Calculated properties

Formula & Symmetry & Method & Result \\
\hline
Rh$_2$ZnTe$_4$ & Fd-3m, no. 227 & r²SCAN+rVV10 & 5p orbital population per Te atom (occupied states) 4.3; DOS-weighted average of E − E$_{VBM}$ over occupied Te 5p states -3.49 eV \\
K$_2$Mg(SO$_4$)$_2$·2H$_2$O & P-1, no. 2 & DFT-r2SCAN & 2p orbital population per O atom (occupied states) 5.0; DOS-weighted average of E − E$_{VBM}$ over occupied O 2p states -2.84 eV \\
Pd3Ag2 & R-3m & DFT-r2SCAN & 4d orbital population per Pd atom (occupied states) 9.3; normalized first moment of the occupied Pd 4d projected density of states about E$_F$ -2.32 eV; 4d orbital population per Ag atom (occupied states) 9.9; normalized first moment of the occupied Ag 4d projected density of states about E$_F$ -4.65 eV \\
Mn4Cu2Ga3 & P-6m2 & DFT-r2SCAN & 4p orbital population per Ga atom (occupied states) 2.9; normalized first moment of the occupied Ga 4p projected density of states about E$_F$ -3.41 eV \\
Ga$_4$Pt$_3$Sr$_2$Ge & P-4m2, no. 115 & DFT-r2SCAN & 5d orbital population per Pt atom (occupied states) 9.1; normalized first moment of the occupied Pt 5d projected density of states about E$_F$ -3.43 eV; 4s orbital population per Ga atom (occupied states) 1.3; normalized first moment of the occupied Ga 4s projected density of states about E$_F$ -6.57 eV; 4p orbital population per Ga atom (occupied states) 2.2; normalized first moment of the occupied Ga 4p projected density of states about E$_F$ -3.38 eV \\
TmSO$_5$H & P2$_1$/c, no. 14 & DFT-r2SCAN & 2p orbital population per O atom (occupied states) 4.9; DOS-weighted average of E − E$_{VBM}$ over occupied O 2p states -2.78 eV \\
GdSF & P4/nmm, no. 129 & DFT-r2SCAN & 5d orbital population per Gd atom (occupied states) 1.5; DOS-weighted average of E − E$_{VBM}$ over occupied Gd 5d states -3.87 eV; 4f orbital population per Gd atom (occupied states) 7.1; DOS-weighted average of E − E$_{VBM}$ over occupied Gd 4f states -4.25 eV; 3p orbital population per S atom (occupied states) 4.7; DOS-weighted average of E − E$_{VBM}$ over occupied S 3p states -1.71 eV \\
ZrTlF$_5$ & P2$_1$/c, no. 14 & DFT-r2SCAN & 2p orbital population per F atom (occupied states) 5.6; DOS-weighted average of E − E$_{VBM}$ over occupied F 2p states -2.73 eV \\
CrAcBaO$_4$ & I4mm, no. 107 & r²SCAN+U & 5f orbital population per Ac atom (occupied states) 0.4; DOS-weighted average of E − E$_{VBM}$ over occupied Ac 5f states -2.63 eV; 2p orbital population per O atom (occupied states) 5.0; DOS-weighted average of E − E$_{VBM}$ over occupied O 2p states -2.46 eV \\
ZnRu$_5$Zr$_2$B$_2$ & P4/mbm, no. 127 & DFT-r2SCAN & 2p orbital population per B atom (occupied states) 2.4; normalized first moment of the occupied B 2p projected density of states about E$_F$ -3.94 eV \\
In$_4$Rh$_2$LaBa & Amm2, no. 38 & DFT-r2SCAN & 4d orbital population per Rh atom (occupied states) 8.5; normalized first moment of the occupied Rh 4d projected density of states about E$_F$ -2.23 eV; 5s orbital population per In atom (occupied states) 1.2; normalized first moment of the occupied In 5s projected density of states about E$_F$ -5.87 eV; 5p orbital population per In atom (occupied states) 2.1; normalized first moment of the occupied In 5p projected density of states about E$_F$ -2.66 eV \\
C$_{10}$H$_4$Br$_4$N$_2$ & P-1, no. 2 & r²SCAN+rVV10 & 2p orbital population per C atom (occupied states) 2.6; DOS-weighted average of E − E$_{VBM}$ over occupied C 2p states -4.93 eV; 1s orbital population per H atom (occupied states) 0.7; DOS-weighted average of E − E$_{VBM}$ over occupied H 1s states -5.60 eV; 2p orbital population per N atom (occupied states) 3.6; DOS-weighted average of E − E$_{VBM}$ over occupied N 2p states -3.46 eV \\
Ag$_6$S$_2$F$_3$ & P-1, no. 2 & DFT-r2SCAN & 4d orbital population per Ag atom (occupied states) 9.8; normalized first moment of the occupied Ag 4d projected density of states about E$_F$ -3.16 eV; 3p orbital population per S atom (occupied states) 4.8; normalized first moment of the occupied S 3p projected density of states about E$_F$ -3.38 eV; 2p orbital population per F atom (occupied states) 5.7; normalized first moment of the occupied F 2p projected density of states about E$_F$ -3.67 eV \\
Sn$_2$PdBa & R-3m, no. 166 & DFT-r2SCAN & 5p orbital population per Ba atom (occupied states) 6.0; normalized first moment of the occupied Ba 5p projected density of states about E$_F$ -13.99 eV; 4d orbital population per Pd atom (occupied states) 9.4; normalized first moment of the occupied Pd 4d projected density of states about E$_F$ -3.18 eV; 5s orbital population per Sn atom (occupied states) 1.5; normalized first moment of the occupied Sn 5s projected density of states about E$_F$ -7.26 eV \\
SnNi$_6$Se$_2$ & I4mm, no. 107 & DFT-r2SCAN & 3d orbital population per Ni atom (occupied states) 8.9; normalized first moment of the occupied Ni 3d projected density of states about E$_F$ -1.97 eV; 5s orbital population per Sn atom (occupied states) 1.4; normalized first moment of the occupied Sn 5s projected density of states about E$_F$ -9.02 eV; 5p orbital population per Sn atom (occupied states) 3.1; normalized first moment of the occupied Sn 5p projected density of states about E$_F$ -4.72 eV \\
Na$_3$AsS$_3$ & P2$_1$3, no. 198 & DFT-r2SCAN & 4s orbital population per As atom (occupied states) 1.7; DOS-weighted average of E − E$_{VBM}$ over occupied As 4s states -10.10 eV; 4p orbital population per As atom (occupied states) 2.8; 3p orbital population per S atom (occupied states) 4.9; DOS-weighted average of E − E$_{VBM}$ over occupied S 3p states -1.65 eV \\